Calculated properties

Mg2Al2Te4Se (space group P-3m1, trigonal), +1% uniaxial strain along [1-100]
functional: r²SCAN+rVV10
atomic volume: 28.6 Å³ per atom